formula & space group & method & result \\
\hline
Lu2ZnGe2 & Immm & optPBE-vdW & DOS within ~0.2 eV of EF 0.676 states/eV per atom \\
orthorhombic Hg3 Mg1 S2 Se2 & #35 & DFT (r2SCAN) & B0 54 GPa \\